First-principles data

crystal	space group	method	absorption cross section per unit volume of a small sphere in water from 400 to 700 nm [μm²/μm³]	absorption cross section per unit volume of a small sphere in water from 700 to 1350 nm [μm²/μm³]
tetragonal Ca₂Rh₅ZnP₂	P4/mbm, tetragonal	r2SCAN meta-GGA	19	5.3
orthorhombic BaNiAs	Pnma, orthorhombic	r2SCAN+rVV10	19	5.6
monoclinic Pd₃Bi₂Se	C2/c, monoclinic	r2SCAN meta-GGA	14	3.4
hexagonal LaPd₂Ga₃	P6/mmm, hexagonal	r2SCAN meta-GGA	23	6.1
hexagonal Pd₆ZnSb₂	P6̄2m, hexagonal	r2SCAN meta-GGA	17	6.1
tetragonal CaIr₂Ga₂	P4/nmm, tetragonal	r2SCAN meta-GGA	16	5.1
hexagonal ZrV₆Ge₆	P6/mmm, hexagonal	r2SCAN meta-GGA	13	4.8
tetragonal Sr₂Ni₄GeAs₃	P4̄m2, tetragonal	r2SCAN meta-GGA	28	7.6